{"compound": "tetragonal Ni2AuIn", "space_group": "I-4m2", "method": "r²SCAN", "NN Ni–Au separation [Å]": 2.71, "NN Ni–In separation [Å]": 2.71}